Simulation summary

NbWTi₂O₈ (space group Imm2, #44), +1% uniaxial deformation along [010] | DFT-PBE | N(E) within ~0.4 eV of E_F 0.586 states/eV per atom | strain energy per atom 1.179 meV per atom | uniaxial tensile stress (negative in compression) 3.556 GPa